Calculated properties

r2SCAN+SOC run on Nb2V2C3N (space group R-3m) finished: average volume per atom = 10.0 Å3/atom